Simulation summary

crystal & symmetry & case & functional & result \\
\hline
In₃RhIr₂Mg₃ & P6̄2m & (101̄0) surface plane, film 19.9 angstroms in thickness & DFT (PBEsol) & surface energy 1.42 J/m2 \\
SiSe & Cmc2₁ & free-standing 2D crystal, 1-layer-thick film & r2SCAN+D4 & mean electron effective mass 0.37 m_e \\
CrAgCuCs₂Te₄ & Cm & - & HSE12s & net magnetic moment 0.29 μB/atom \\
TeS2 & C2 & sheet, 2 layers & rev-vdW-DF2 & computed band gap 1.47 eV \\
Ag₃RbSe₂ & P3̄m1 & point defect Br_{Se}, on 1 of 12 sublattice sites & hybrid DFT (HSE06) & lattice constant a 5.967 Å; lattice constant c 6.613 Å; mean distance from the doped site to its 3 nearest neighbours 2.950 Å; change in volume per atom 1.098 % \\
Ni₂ZrGe₃ & I4/mmm & point defect As_{Ge} (5-fold site), on 1 of 12 sublattice sites & PET-OMAD-S (machine-learned potential) & substitution energy -0.24 eV \\
ZnY₄Se₃ & I4/mmm & point defect P_{Se} (site 1 of 2), on 1 of 12 sublattice sites & MACE-MPA-0 (machine-learned potential) & substitution energy 0.38 eV \\
PdPtFe₄ & F4̄3m & - & DFT (PBEsol) & formation energy -0.04 eV/atom \\